DFT results

crystal  system  functional  remark  result
Si(001)-2×1 without spectator adsorbates  band of the Ge-Cl stretch of Cl bonded to Ge (one mode per cell) at the reacting site before the step Cl* + H* → HCl(g) (at the two atoms of one dimer (Ge-Cl and Ge-H)), supercell cross-section 2.4 nm²  r2SCAN+rVV10  -  mean length of the stretching bonds 2.186 Å; Cartesian force constant between the bond's two atoms (along the bond) 11.5 eV/Å²
otherwise H-terminated 4H-SiC(11-20)  band of the Si-H stretch of SiH bonded to three C (the lower in wavenumber of 2 such; one mode per cell) at the reacting site before the step SiH4(g) → SiH3* + H* (at two bonded surface atoms (bare Si and bare C)), supercell cross-section 1.1 nm²  r2SCAN+rVV10  -  mean length of the stretching bonds 1.494 Å; Cartesian force constant between the bond's two atoms (along the bond) 15.0 eV/Å²
amorphous SiO₂ surface with 4.1 OH groups per nm²  band of the O-H stretch of hydrogen-bonded OH bonded to Si (the 3rd highest in wavenumber of 3 such; one mode per cell) at the reacting site before the step O-H* + HfCl4 → O-HfCl3* + HCl, supercell cross-section 1.5 nm²  rev-vdW-DF2  one small patch, and a learned potential made the glass  mean length of the stretching bonds 0.985 Å
(0001) surface of β-Si₃N₄ bearing 6.0 NH₂ and 6.0 NH per square nanometer  band of the Si-N stretch of NH2 bonded to Si (mixed with the motion of the slab's own bonds; 2 modes per cell) at the reacting site before the step N-H* + Hf(MeCp)2Me(OMe) → N-Hf(MeCp)2(OMe)* + CH4, supercell cross-section 1.5 nm²  r2SCAN+rVV10  -  mean length of the stretching bonds 1.728 Å; Cartesian force constant between the bond's two atoms (along the bond) 20.2 eV/Å²; share of the named motion in the band 69 %
amorphous Al₂O₃ surface with 7.2 OH groups per nm²  band of the Al-O stretch of OH bonded to Al (mixed with the bend of OH bonded to Al; the 3rd highest in wavenumber of 3 such; one mode per cell), supercell cross-section 1.1 nm²  rev-vdW-DF2  one small patch, and a learned potential made the glass  mean length of the stretching bonds 1.812 Å
(2×1)-reconstructed Ge(100) surface with each dimer atom capped by a single H  band of the Ge-H stretch of GeH bonded to three Ge (one mode per cell) at the reacting site after the step Ge-H* + HfCl4 → Ge-HfCl3* + HCl, supercell cross-section 1.3 nm²  DFT-PBEsol  the product may have lower forms  mean length of the stretching bonds 1.554 Å
H-saturated Si₀.₅Ge₀.₅(100)-(2×1) with one H per dimerized surface atom  band of the Mo-Cl stretch of Cl bonded to Mo (mixed with the skeletal bend at Mo bonded to Cl, two O and Si; one mode per cell) at the reacting site after the step Si-H* + MoO2Cl2 → Si-MoO2Cl* + HCl, supercell cross-section 1.2 nm²  rev-vdW-DF2  one random arrangement of the alloy; the product may have lower forms  mean length of the stretching bonds 2.277 Å
hydroxylated monoclinic HfO2(-111), with 2.3 terminal OH and 2.3 bridging OH per nm²  band of the Hf-Cl stretch of Cl bonded to Hf (mixed with the skeletal bend at Hf bonded to three Cl and three O; skeletal bend at Hf bonded to Cl and six O; one mode per cell) at the reacting site before the step O-HfCl3* + H2O → O-HfCl2(OH)* + HCl (earlier: HfCl4 binds at O-H and loses Cl as HCl), 1.3 nm² cell  r2SCAN+rVV10  -  mean length of the stretching bonds 2.350 Å; Cartesian force constant between the bond's two atoms (along the bond) 12.4 eV/Å²
saturated AlN(10-10) with one Al–NH₂ bond per topmost Al and one N–H bond per topmost N  band of the C-H stretch of CH3 bonded to N (the highest in wavenumber of 3 such; 3 modes per cell) at the reacting site after the step N-H* + Hf(NMe2)4 → N-Hf(NMe2)3* + HNMe2, supercell cross-section 0.9 nm²  DFT-PBEsol  the product may have lower forms  mean length of the stretching bonds 1.103 Å